{"formula": "the reaction MoH2Cp2* → MoH2(cyclo[CCHCHCHCH])(Cp)* + H* on Mo(110)", "xc": "rev-vdW-DF2", "remark": "this method missed its lab check; it probably has a faster way to split", "ETS − E(gas-phase reactant) [eV]": -3.67}
{"formula": "reaction Ru(CH2CHCHCH2)(PhEt)* → Ru(cyclo[C(CHCH3)CHCHCHCHCH])(CH2CHCHCH2)* + H* on Ru(0001) precovered with 7.5 O per nm²", "case": "1.59 nm² cell, PhEt: ethylbenzene", "xc": "RPBE//rev-vdW-DF2", "ETS − E(gas-phase reactant) [eV]": 1.20, "coverage-induced shift of the transition-state energy from its clean-surface value, both relative to the gas phase [eV]": 1.04}